First-principles data

| Compound | System | Theory | Remark | Relaxation contribution to the Al 2p3/2 chemical shift with respect to the substrate peak [eV] |
|---|---|---|---|---|
| AlN(0001), with NH2 on three in four of the top Al atoms and NH3 on the rest | Al atom (bonded to 2 C and Cl, and to N of the surface) of intact adsorbed AlMe2Cl, coverage 1.00 per nm² | r²SCAN ΔSCF on r²SCAN+rVV10 geometries | its lab check passed, but had no case like this; the slab has an unscreened polarization field | 0.46 |